formula & system & functional & kinetic energy of the Mg along the normal (at 33.73 fs) [eV] & kinetic energy of the Mg along the normal (at 40.17 fs) [eV] & kinetic energy of the Mg along the normal (at 48.38 fs) [eV] & kinetic energy of the Mg along the normal (at 55.83 fs) [eV] & kinetic energy of the Mg along the normal (at 66.33 fs) [eV] & kinetic energy of the Mg along the normal (at 75.33 fs) [eV] \\
\hline
hydroxylated MgO(111), with 13.1 bridging OH per nm² & recoil ejection of Mg from the surface, kick along the outward normal to the Mg atom, which has 6 Mg-O bonds to the surface and lies 2.02 Å below the highest atom, 0.91 nm² cell at 0 K, one trajectory after a recoil of 22.13 eV & r2SCAN molecular dynamics & 7.46 & 6.10 & 4.78 & 4.02 & 3.32 & 2.92 \\